| crystal | case | theory | remark | W 4f7/2 BE (vs. E_F, one-point calibration to experiment) [eV] | W 4f7/2 core-level shift with respect to the substrate line [eV] |
|---|---|---|---|---|---|
| bare (110)-oriented tungsten surface | surface W atom (bonded to H and 10 W, and to C of the adsorbate; level with the adsorbate-free surface's top heavy atom; one of 2 alike) beside the adsorbed product of the step InMe3 → InMe2* + Me*, surface coverage 0.88 nm⁻² | PBEsol ΔSCF on r2SCAN+rVV10 geometries | its lab check passed, but had no case like this; the product may have lower forms | 31.26 | -0.13 |